Calculated properties

AuCoFePd (Pmmm), under +1.5% shear between [001] and [100] by PBEsol -> net spin moment 1.3 μB/atom
Cr2Ni6V7 (P2/m) by PBE -> net spin moment 0.0 μB/atom
F6K2MnZn (P4/mmm) by PBE+U -> net spin moment 0.0 μB/atom
PdNi (P-3m1) by PBEsol -> net spin moment 0.5 μB/atom